Calculated properties

Calculations on trigonal Zn₂Hg₄S₃Se₃ (P3m1) (-2.25% equibiaxial strain in (0001), other strain components zero) with Stillinger-Weber (force field) (remark: without LO-TO splitting) yield an ω_max(Γ) of 436 cm-1.
With DFT-LDA, we obtain for trigonal ordered Ba₀.₅Sr₀.₅CaOSe (P3m1) a formation energy per atom of -2.41 eV/atom.
Calculations on monoclinic Sr₂CN₂Cl₂ (C2/m) with GGA-PBEsol yield a formation energy per atom of -1.65 eV/atom.
Calculations on tetragonal NiRu₂Y₃ (P4/mmm) (biaxial ε∥ = +2%, (110) plane) with SevenNet-0 (machine-learned potential) (remark: without LO-TO splitting) yield an ω_max(Γ) of 188 cm-1.
With r²SCAN, we obtain for tetragonal NiCuIr₂ (I4̄m2) (remark: without LO-TO splitting) an ω_max(Γ) of 241 cm-1.
With HSE, we obtain for triclinic ordered BaGaAlSe₁.₅S₂.₅ (P1) (remark: doubtful: it includes the strain energy of another functional's geometry) a mixing energy relative to BaGaAlS₄ and BaGaAlSe₄ in the P4/nbm structure of 5.269 meV per atom.
With r²SCAN, we obtain for B2 CoTi (Pm3̄m) a lattice parameter a of 2.987 angstrom, a density of 6.654 g/cm³, a mean NN distance of 2.587 angstrom, a shortest Co–neighbor distance in the first coordination shell of 2.587 angstrom and a distance from Co to its farthest first-shell neighbor of 2.587 angstrom. In the lab, CoTi (Pm-3m) shows a = 2.986 Å (CsCl type).
With CAM-B3LYP, we obtain for triclinic ordered SrAl₁.₅Ga₂.₅S₇ (P1) (remark: doubtful: it includes the strain energy of another functional's geometry) a mixing energy relative to SrGa₄S₇ and SrAl₄S₇ in the C2/c structure of 0.335 meV per atom.
With GGA-PBEsol, we obtain for rhombohedral ordered In₀.₂₅Ga₀.₂₅Al₀.₅N (R3m) (remark: doubtful) a static εr of 10.4.
Calculations on rhombohedral CuNiBa₂ (R3m) with HSE yield a DOS within ~0.2 eV of EF of 0.816 states/eV per atom and a Fermi-surface average of vF of 3.597 10⁵ m/s.
Calculations on orthorhombic AlGaMg (Imma) with HSE yield a calculated band-gap energy of 0.00 eV.
With BEEF-vdW, we obtain for monoclinic SnHfSe₂Te₂ (Pm) a formation energy per atom of -0.61 eV/atom.